DFT results

At the PET-MAD-S 1.6 (machine-learned potential) level, AlLu₂As₃ [P6̄m2] shows an elastic stiffness c11 of 149.4 GPa, an elastic stiffness c12 of 43.69 GPa, an elastic stiffness c13 of 39.19 GPa, an elastic stiffness c33 of 200.2 GPa and an elastic stiffness c44 of -122.5 GPa.